{"formula": "Cu6IrO8Br", "sg": "Fm-3m, cubic", "xc": "r²SCAN shifted to the HSE06 gap", "direct absorption at 589 nm [per μm]": 0.00, "efficiency of an ideal solar cell 0.5 μm thick by direct absorption [%]": 12.8}
{"formula": "cubic ruthenium ditelluride", "xc": "r²SCAN shifted to the HSE06 gap", "direct absorption at 589 nm [per μm]": 5.8, "efficiency of an ideal solar cell 0.5 μm thick by direct absorption [%]": 16.1}
{"formula": "CuFeRh4Se8", "sg": "F-43m", "xc": "r²SCAN shifted to the HSE06 gap", "direct absorption at 589 nm [per μm]": 42, "efficiency of an ideal solar cell 0.5 μm thick by direct absorption [%]": 27.8}
{"formula": "Tl4AgZn3F12", "sg": "Im-3m, cubic", "xc": "r²SCAN shifted to the HSE06 gap", "direct absorption at 589 nm [per μm]": 8.6, "efficiency of an ideal solar cell 0.5 μm thick by direct absorption [%]": 27.1}
{"formula": "MgTiRhAl", "sg": "F-43m, cubic", "xc": "r²SCAN shifted to the HSE06 gap", "direct absorption at 589 nm [per μm]": 60, "efficiency of an ideal solar cell 0.5 μm thick by direct absorption [%]": 13.3}
{"formula": "Sr3PBr3", "sg": "I4132, cubic", "xc": "r²SCAN+rVV10 shifted to the HSE06 gap", "direct absorption at 589 nm [per μm]": 0.00, "efficiency of an ideal solar cell 0.5 μm thick by direct absorption [%]": 6.7}
{"formula": "Ba2MnPoO6", "sg": "Fm-3m, cubic", "xc": "r²SCAN+U shifted to the HSE06 gap", "direct absorption at 589 nm [per μm]": 36, "efficiency of an ideal solar cell 0.5 μm thick by direct absorption [%]": 32.2}
{"formula": "TlHg2PaCl6", "sg": "Fm-3m, cubic", "xc": "r²SCAN+rVV10 shifted to the HSE06 gap", "direct absorption at 589 nm [per μm]": 0.00, "efficiency of an ideal solar cell 0.5 μm thick by direct absorption [%]": 9.4}
{"formula": "NaNiH3", "sg": "Pm-3m, cubic", "xc": "r²SCAN shifted to the HSE06 gap", "direct absorption at 589 nm [per μm]": 0.00, "efficiency of an ideal solar cell 0.5 μm thick by direct absorption [%]": 1.9}
{"formula": "Ag3CrO4F", "sg": "P-43m, cubic", "xc": "r²SCAN shifted to the HSE06 gap", "direct absorption at 589 nm [per μm]": 0.00, "efficiency of an ideal solar cell 0.5 μm thick by direct absorption [%]": 4.2}
{"formula": "half-Heusler DyPtSb", "xc": "r²SCAN shifted to the HSE06 gap", "direct absorption at 589 nm [per μm]": 24, "efficiency of an ideal solar cell 0.5 μm thick by direct absorption [%]": 24.1}
{"formula": "Ra2MnMoO6", "sg": "Fm-3m, cubic", "xc": "r²SCAN+U shifted to the HSE06 gap", "direct absorption at 589 nm [per μm]": 0.00, "efficiency of an ideal solar cell 0.5 μm thick by direct absorption [%]": 4.5}
{"formula": "ZnAl2Se4", "sg": "Fd-3m", "xc": "r²SCAN shifted to the HSE06 gap", "direct absorption at 589 nm [per μm]": 0.00, "efficiency of an ideal solar cell 0.5 μm thick by direct absorption [%]": 9.7}
{"formula": "Cs2LiAsI6", "sg": "Fm-3m, cubic", "xc": "r²SCAN shifted to the HSE06 gap with spin–orbit coupling", "direct absorption at 589 nm [per μm]": 0.00, "efficiency of an ideal solar cell 0.5 μm thick by direct absorption [%]": 15.0}
{"formula": "half-Heusler ErNiSb", "sg": "F-43m, cubic", "xc": "r²SCAN shifted to the HSE06 gap", "direct absorption at 589 nm [per μm]": 45, "efficiency of an ideal solar cell 0.5 μm thick by direct absorption [%]": 3.8}
{"formula": "Sr2TaMoO6", "sg": "Fm-3m, cubic", "xc": "r²SCAN+U shifted to the HSE06 gap", "direct absorption at 589 nm [per μm]": 0.055, "efficiency of an ideal solar cell 0.5 μm thick by direct absorption [%]": 3.7}
{"formula": "LiTaOsSn", "sg": "F-43m, cubic", "xc": "r²SCAN shifted to the HSE06 gap with spin–orbit coupling", "direct absorption at 589 nm [per μm]": 29, "efficiency of an ideal solar cell 0.5 μm thick by direct absorption [%]": 13.2}
{"formula": "Ho3Cu3Sb4", "sg": "I-43d, cubic", "xc": "r²SCAN shifted to the HSE06 gap", "direct absorption at 589 nm [per μm]": 57, "efficiency of an ideal solar cell 0.5 μm thick by direct absorption [%]": 17.8}
{"formula": "Na3VSe4", "sg": "P-43m", "xc": "r²SCAN+rVV10 shifted to the HSE06 gap", "direct absorption at 589 nm [per μm]": 0.00, "efficiency of an ideal solar cell 0.5 μm thick by direct absorption [%]": 5.6}
{"formula": "LiScNiSn", "sg": "F-43m, cubic", "xc": "r²SCAN shifted to the HSE06 gap", "direct absorption at 589 nm [per μm]": 41, "efficiency of an ideal solar cell 0.5 μm thick by direct absorption [%]": 13.1}
{"formula": "BiRhTe", "sg": "P213, cubic", "xc": "r²SCAN shifted to the HSE06 gap with spin–orbit coupling", "direct absorption at 589 nm [per μm]": 73, "efficiency of an ideal solar cell 0.5 μm thick by direct absorption [%]": 4.3}
{"formula": "sulvanite-type copper vanadium selenide", "xc": "r²SCAN shifted to the HSE06 gap", "direct absorption at 589 nm [per μm]": 0.098, "efficiency of an ideal solar cell 0.5 μm thick by direct absorption [%]": 13.6}
{"formula": "Ra2SrRhO6", "sg": "Fm-3m, cubic", "xc": "r²SCAN shifted to the HSE06 gap", "direct absorption at 589 nm [per μm]": 32, "efficiency of an ideal solar cell 0.5 μm thick by direct absorption [%]": 23.1}
{"formula": "KUS3", "sg": "Pm-3m, cubic", "xc": "r²SCAN+rVV10 shifted to the HSE06 gap", "direct absorption at 589 nm [per μm]": 29, "efficiency of an ideal solar cell 0.5 μm thick by direct absorption [%]": 30.4}
{"formula": "half-Heusler ZrPdPb", "xc": "r²SCAN shifted to the HSE06 gap", "direct absorption at 589 nm [per μm]": 47, "efficiency of an ideal solar cell 0.5 μm thick by direct absorption [%]": 7.4}
{"formula": "Cu2S (copper(I) sulfide)", "sg": "Pn-3m, cubic", "xc": "r²SCAN shifted to the HSE06 gap", "direct absorption at 589 nm [per μm]": 0.00, "efficiency of an ideal solar cell 0.5 μm thick by direct absorption [%]": 9.7}
{"formula": "RhAsTe", "sg": "P213, cubic", "xc": "r²SCAN shifted to the HSE06 gap", "direct absorption at 589 nm [per μm]": 43, "efficiency of an ideal solar cell 0.5 μm thick by direct absorption [%]": 22.0}
{"formula": "Ru2Sb2O7", "sg": "Fd-3m, cubic", "xc": "r²SCAN shifted to the HSE06 gap", "direct absorption at 589 nm [per μm]": 71, "efficiency of an ideal solar cell 0.5 μm thick by direct absorption [%]": 18.1}
{"formula": "vacancy-ordered double perovskite rubidium hexabromopalladate", "xc": "r²SCAN+rVV10 shifted to the HSE06 gap", "direct absorption at 589 nm [per μm]": 9.1, "efficiency of an ideal solar cell 0.5 μm thick by direct absorption [%]": 15.1}
{"formula": "SmCu3Fe4O12", "sg": "Im-3", "xc": "r²SCAN+U shifted to the HSE06 gap", "direct absorption at 589 nm [per μm]": 1.7, "efficiency of an ideal solar cell 0.5 μm thick by direct absorption [%]": 20.7}
{"formula": "Y4C3", "sg": "I-43d", "xc": "r²SCAN shifted to the HSE06 gap", "direct absorption at 589 nm [per μm]": 15, "efficiency of an ideal solar cell 0.5 μm thick by direct absorption [%]": 33.0}
{"formula": "Zn3MnSe4", "sg": "P-43m", "xc": "r²SCAN shifted to the HSE06 gap", "direct absorption at 589 nm [per μm]": 0.00, "efficiency of an ideal solar cell 0.5 μm thick by direct absorption [%]": 12.5}